- Ca₂Mg₂Cu, (112̄0) slab, about 8 Å thick (on the ordered crystal's own axes), with Ba for the outermost Ca: MS-PBEl electron work function 2.63 eV